Simulation summary

r²SCAN+rVV10 predicts that the (100) surface of Sc2NiIn2Sn4 (Cmmm) (8.5 Å film) has a mean density of states in a window of roughly ±0.2 eV centred on EF of 0.612 states/eV per atom.
HSEsol predicts that a (101) film of Hf₂Ni₂Ga (film thickness ~12 Å, plane indexed on the ordered lattice) has a mean density of states in a window of roughly ±0.2 eV centred on EF of 0.487 states/eV per atom.
HISS predicts that NbAu₂ (112̄0) (P6/mmm) (11.6 Å thick) has a mean density of states in a window of roughly ±0.2 eV centred on EF of 0.711 states/eV per atom.
LDA gives SrZn2Sn2 (P21/m) a mean density of states in a window of roughly ±0.2 eV centred on EF of 0.255 states/eV per atom.
LDA predicts that the (11-20) surface of Ti3MoC3N (R3m) (7.6 Å film) has a mean density of states in a window of roughly ±0.2 eV centred on EF of 0.416 states/eV per atom.
HSE06 predicts that Ta₂BP (112̄0) (P6₃/mmc) (6.6 Å thick) has a mean density of states in a window of roughly ±0.2 eV centred on EF of 0.371 states/eV per atom.
HSE06 predicts that CuIn₂Sn₂ (C2/c) has a mean density of states in a window of roughly ±0.2 eV centred on EF of 0.339 states/eV per atom.
PBEsol gives Rh₅Co (101̄0) (P3̄m1) (6.9 Å thick) a mean density of states in a window of roughly ±0.2 eV centred on EF of 1.639 states/eV per atom, a spin polarization near EF of -1.86 % and a largest on-site spin moment of 1.798 Bohr magnetons.
r²SCAN+SOC predicts that Pd₂Ag₇ (101̄0) (P3̄1m) (17.0 Å thick) has a mean density of states in a window of roughly ±0.2 eV centred on EF of 0.291 states/eV per atom.
r2SCAN predicts that Ti₂CAs (112̄0) (R3̄m) (9.5 Å thick) has a mean density of states in a window of roughly ±0.2 eV centred on EF of 0.471 states/eV per atom.
r2SCAN gives NbV₂Ga₂ (C2/m) a mean density of states in a window of roughly ±0.2 eV centred on EF of 0.518 states/eV per atom.
BEEF-vdW predicts that La₂CoCuO₆ (112̄0) (R3̄) (10.9 Å thick) has a mean density of states in a window of roughly ±0.2 eV centred on EF of 0.554 states/eV per atom, a spin polarization near EF of -61.03 % and a largest on-site spin moment of 1.897 Bohr magnetons.
WC gives a (001) film of V₂W₅ (approximately 14 Å thick, {310} in cubic notation, with chromium replacing the outermost tungsten) (remark: doubtful) a mean density of states in a window of roughly ±0.2 eV centred on EF of 0.764 states/eV per atom, a spin polarization near EF of -0.78 % and a largest on-site spin moment of 1.751 Bohr magnetons.
sX-LDA predicts that InAu₂Sb (112̄0) (P6̄m2) (8.6 Å thick) (remark: doubtful) has a mean density of states in a window of roughly ±0.2 eV centred on EF of 0.458 states/eV per atom.
r²SCAN+D3(BJ)-ATM predicts that the (11-20) surface of LaYCu2Si2 (P-3m1) (4.1 Å film) (remark: doubtful: the cells may differ in a second way, such as a distortion that only some of them made, so their differences needn't come from the stated change) has a mean density of states in a window of roughly ±0.2 eV centred on EF of 0.479 states/eV per atom.
LDA predicts that Ti₂Ni (110) (I4/mmm) (12.6 Å thick) has a mean density of states in a window of roughly ±0.2 eV centred on EF of 1.091 states/eV per atom.